First-principles data

A two-dimensional (2D) nanosheet of Zn2AsBr (bilayer, 180° twist, Br on top of Br) was studied in LDA, where its calculated E_g equals 0.00 eV.

Within SevenNet-0 (machine-learned potential), orthorhombic FeCoB2 (Pmn2_1, No. 31) is found to have a cell volume per atom of 7.8 Å³/atom.